According to sX-LDA, CaPtAl3 (space group I4mm) has a DOS within ~0.2 eV of EF of 0.358 states/eV per atom.